Calculated properties

r2SCAN+rVV10 gives (Sr, Hf) co-substituted perovskite CaTiO₃ (1 Sr on Ca sites and 1 Hf on Ti sites per 8 formula units) (single SQS, zero stress, space group P1) (remark: not checked against measurements) a relative contribution of O orbitals to the VB edge of 0.95 and a normalised weight w_Ti at the conduction band edge of 0.95. r2SCAN+rVV10 gives rutile TiO2 with 2 Ga for Ti and 1 W for Ti in 16 formula units (lowest arrangement found, stress-free, space group Fmm2) (remark: not checked against measurements) a relative contribution of O orbitals to the VB edge of 0.98, a normalised weight w_Ti at the conduction band edge of 0.94 and a normalised weight w_O at the conduction band edge of 0.05. r2SCAN+rVV10 gives perovskite BaZrO₃ containing 1 Ba vacancy and 2 interstitial H per 8 formula units (most stable configuration found, fully relaxed cell, orthorhombic Pmm2) (remark: not checked against measurements) a relative contribution of O orbitals to the VB edge of 0.99, a normalised weight w_Zr at the conduction band edge of 0.88, a normalised weight w_O at the conduction band edge of 0.07 and a normalised weight w_Ba at the conduction band edge of 0.05. r2SCAN+rVV10 gives perovskite SrZrO3 with 2 In for Zr and 1 O vacancy in 8 formula units (lowest arrangement found, stress-free, space group Pm) (remark: not checked against measurements) a relative contribution of O orbitals to the VB edge of 0.88, a relative contribution of In orbitals to the VB edge of 0.08, a normalised weight w_O at the conduction band edge of 0.39, a normalised weight w_In at the conduction band edge of 0.36, a normalised weight w_Sr at the conduction band edge of 0.12 and a normalised weight w_Zr at the conduction band edge of 0.12. r2SCAN+rVV10 predicts that (In, W) co-doped rutile TiO₂ with 2 In and 1 W on Ti sites in 16 formula units (lowest-energy configuration found, zero stress, space group P1) (remark: not checked against measurements; the rutile cell can't hold a distortion that may lower it) has a relative contribution of O orbitals to the VB edge of 0.98, a normalised weight w_Ti at the conduction band edge of 0.72, a normalised weight w_W at the conduction band edge of 0.14 and a normalised weight w_O at the conduction band edge of 0.12.